Simulation summary

[DFT-LDA] cubic nickel titanium oxide Ni2TiO4 [#227]: highest spin magnetic moment among all atomic sites = 1.479 Bohr magnetons
[PBE+D3(BJ)] cubic cesium sodium aluminum chloride Cs2NaAlCl6 [#225], neutral hydrogen at an interstitial site (H_{i}), 30 atoms/cell: net spin magnetisation per cell = 1 Bohr magnetons, highest spin magnetic moment among all atomic sites = 0.337 Bohr magnetons
[SCAN] AlGa2NP2, (010)-cut slab, around 7 Å in thickness, indices relative to the ordered structure's axes: calculated lowest direct bandgap = 2.123 eV
[DFT-LDA] hexagonal tantalum niobium nitride TaNbN2 [#187], bismuth atom occupying a niobium lattice site (Bi_{Nb}) (site 1 of 2), on 1 of 12 sublattice sites (remark: doubtful): net spin magnetisation per cell = 0.000 Bohr magnetons
[GGA-PBEsol] Ge2SiN4 [Cc], neutral Ge vacancy (site 1 of 2), 28-atom cell: net spin magnetisation per cell = 4.001 Bohr magnetons, highest spin magnetic moment among all atomic sites = 0.492 Bohr magnetons
[GGA-PBE] rhombohedral Si7P [#166], well-separated dopants: energy of the pair relative to the two isolated defects = 0.040 eV
[GGA-PBE] (100)-oriented tetragonal ZrO2 surface, 7.2 Å thick film: electron affinity = 2.47 eV; vs measured: ZrO2 (phase not stated): electron affinity = 2.07 eV
[GGA-PBE] (11-20)-oriented WZ InAs surface, 8.7 Å thick film: VBM depth below vacuum = 5.09 eV; vs measured: InAs (F-43m): ionisation energy = 5.42 eV